Calculated properties

| compound | space group | system | theory | result |
|---|---|---|---|---|
| ZrTiO4 | P21/m | -1.5% biaxial strain in the (100) plane | PBE | E_strained − E_unstrained 5.275 meV atom⁻¹; half-trace of the in-plane stress tensor (compression negative) -5.059 GPa |
| hafnium vanadium oxide (HfVO4) | Pc, #7 | (010) in-plane biaxial strain of +0.75% | SevenNet-0 (machine-learned potential) | E_strained − E_unstrained 0.849 meV atom⁻¹; half-trace of the in-plane stress tensor (compression negative) 1.688 GPa |
| indium gallium selenide (In3Ga5Se8) | - | sheet, biaxially strained in plane by +2% | SevenNet-l3i5 (machine-learned potential) | E_strained − E_unstrained 6.058 meV atom⁻¹; average in-plane stress σ2D (+ tensile, − compressive) 1.400 N/m |
| HfS3SeSn | - | sheet, +0.8% in-plane uniaxial strain perpendicular to the shortest lattice vector | PET-OMat-S (machine-learned potential) | E_strained − E_unstrained 0.451 meV atom⁻¹; uniaxial stress (tension positive) 0.440 N/m |
| As2Ga4InSb3 | R3m, #160 | (0001) in-plane biaxial strain of +3% | PBEsol | E_strained − E_unstrained 16.85 meV atom⁻¹; half-trace of the in-plane stress tensor (compression negative) 3.202 GPa |
| magnesium oxide (MgO) | - | under biaxial strain of +3% in the (111) plane, other dimensions fixed | r2SCAN | E_strained − E_unstrained 21.34 meV atom⁻¹; half-trace of the in-plane stress tensor (compression negative) 11.51 GPa |
| nickel tin antimonide (Ni3Sn2Sb2) | Cm, #8 | (001) in-plane biaxial strain of -2% | SevenNet-0 (machine-learned potential) | E_strained − E_unstrained 3.799 meV atom⁻¹; half-trace of the in-plane stress tensor (compression negative) -1.694 GPa |
| GeO8Si2Zr | C2/m, #12 | under biaxial strain of +2.4% in the (001) plane, other dimensions fixed | PET-OMAD-S (machine-learned potential) | E_strained − E_unstrained 19.10 meV atom⁻¹; half-trace of the in-plane stress tensor (compression negative) 12.88 GPa |
| Fe4SbAs | P4mm | -3.6% biaxial strain in the (110) plane | PET-OMat-S (machine-learned potential) | E_strained − E_unstrained 22.80 meV atom⁻¹; half-trace of the in-plane stress tensor (compression negative) -6.762 GPa |
| CoNiCu intermetallic | I4mm, #107 | +1% [110] uniaxial strain | PET-OMat-S (machine-learned potential) | E_strained − E_unstrained 0.441 meV atom⁻¹; uniaxial tensile stress (negative in compression) 1.268 GPa |
| magnesium mercury indium sulfide (MgHgIn4S8) | F-43m, #216 | under biaxial strain of +4.5% in the (110) plane, other dimensions fixed | MACE-MPA-0 (machine-learned potential) | E_strained − E_unstrained 37.59 meV atom⁻¹; half-trace of the in-plane stress tensor (compression negative) 5.074 GPa |
| α-GaPO4 | P3121 | +2.4% biaxial strain in the (0001) plane, other dimensions held | PBE | E_strained − E_unstrained 2.937 meV atom⁻¹; half-trace of the in-plane stress tensor (compression negative) 1.793 GPa |
| In3Ga2AsSb4 | R3m | -1.6% biaxial strain in the (0001) plane | MACE-MPA-0 (machine-learned potential) | E_strained − E_unstrained 4.928 meV atom⁻¹; half-trace of the in-plane stress tensor (compression negative) -1.532 GPa |
| wurtzite GaP | P63mc | -1.5% biaxial strain in the (0001) plane | GFN1-xTB (tight binding) | E_strained − E_unstrained 5.236 meV atom⁻¹; half-trace of the in-plane stress tensor (compression negative) -2.522 GPa |
| Ga4AlP2As3 | R3m | +1% biaxial strain in the (0001) plane, other dimensions held | PET-OMAD-S (machine-learned potential) | E_strained − E_unstrained 2.324 meV atom⁻¹; half-trace of the in-plane stress tensor (compression negative) 1.677 GPa |
| polar orthorhombic O2Zr | - | (100) in-plane biaxial strain of +2% | rigid-ion Morse (force field) | E_strained − E_unstrained 14.87 meV atom⁻¹; half-trace of the in-plane stress tensor (compression negative) 10.20 GPa |